Calculated properties

Q: What does optB88-vdW//rev-vdW-DF2 give for the decomposition of chemisorbed or physisorbed Ti(NH3)Br3 to surface-bound Ti(NH2)Br3 and H on N/Ti-terminated TiN(100) (remark: the same calculation in rev-vdW-DF2 missed its lab check)?
A: The intrinsic activation energy of the surface step, from the adsorbed reactant is 0.52 eV.

Q: What does HSE06-D3(BJ)//r2SCAN+rVV10 give for the reaction O-MoCl4* + HCOOH → O-MoCl3(O2CH)* + HCl (co-reactant's ligand exchange; following O-H* + MoCl5 → O-MoCl4* + HCl; the grafted Mo is bonded to one O of the surface) on hydroxylated (101) surface of α-cristobalite SiO2, 4.9 OH nm⁻², all single silanols (1.63 nm² cell) (remark: not checked against measurements; includes a rearrangement after desorption)?
A: The desorption energy of the gaseous product is 0.12 eV.

Q: What does PBEsol ΔSCF on r2SCAN+rVV10 geometries give for an N atom (bonded to 2 H and C, and to Al of the surface) of intact adsorbed MeNH2 on amorphous Al2O3 with a surface OH density of 7.2 nm⁻² (coverage 0.90 per nm²) (remark: not checked against measurements; one small patch, and a learned potential made the glass; the surface is metastable, as it has a lower form)?
A: The core-level N 1s binding-energy shift (relative to N bonded to 2 H and C in gaseous MeNH2) is 1.02 eV.

Task: estimate the r2SCAN meta-GGA result for w-Al0.67Sc0.33N:B with B at 16.7% of cation sites ((0001) film at -2% biaxial strain, one quasi-random Al24Sc16B8N48 cell, uniform polarization reversal through the layered hexagonal structure).
Answer: P_s along c (ΔP/2) 113.5 μC/cm2